Computed values

With r²SCAN, we obtain for the ErNiSn (001) surface (space group Pnma, no. 62) (terminated by Er over NiSn) a tensile surface stress averaged over directions of 2.0 N/m. With r2SCAN+rVV10, we obtain for the SrP15 (1-13) surface (space group P-1, no. 2) (terminated by 3 P over a half layer of P, 2 P, P, 3 P, a half layer of P and Sr) a tensile surface stress averaged over directions of 0.1 N/m. Calculations on the (0001) surface of Y5Si3 (space group P63/mcm) (ending in half a plane of Y over Y3Si3) with r²SCAN yield a tensile surface stress averaged over directions of 0.0 N/m. Calculations on the (110) surface of K2CdPb (space group Cmcm) (ending in K over Pb) with r²SCAN yield a tensile surface stress averaged over directions of 0.1 N/m. Calculations on the RbCeSe2 (10-14) surface (space group R-3m, no. 166) (terminated by Se over RbCe) with r2SCAN+rVV10 yield a tensile surface stress averaged over directions of 0.4 N/m. With r²SCAN, we obtain for the (010) surface of Zr2Se (space group Pnnm) (ending in Zr over ZrSe) a tensile surface stress averaged over directions of 0.9 N/m. With r²SCAN, we obtain for the B20 cobalt monosilicide (110) surface (space group P213, no. 198) (terminated by Si over CoSi) a tensile surface stress averaged over directions of 3.2 N/m. Calculations on the Tm2MgGe2 (110) surface (space group P4/mbm, no. 127) (terminated by a half layer of Mg over Tm) with r²SCAN yield a tensile surface stress averaged over directions of 1.0 N/m. Calculations on the FeNiAl2 (110) surface (space group P4/mmm, no. 123) (terminated by a half layer of FeNi over 2 Al) with r²SCAN yield a tensile surface stress averaged over directions of 1.6 N/m. Calculations on the Ti2V2Ru (103) surface (space group I4/mmm, no. 139) (terminated by V over Ti) with r²SCAN yield a tensile surface stress averaged over directions of 1.9 N/m. Calculations on the Li2CeP2 (10-12) surface (space group P-3m1, no. 164) (terminated by P over Li) with r²SCAN yield a tensile surface stress averaged over directions of 0.3 N/m. Calculations on the Ag2SnTe2S (100) surface (space group Cmc21, no. 36) (terminated by Te over Ag) with r2SCAN+rVV10 yield a tensile surface stress averaged over directions of 0.2 N/m.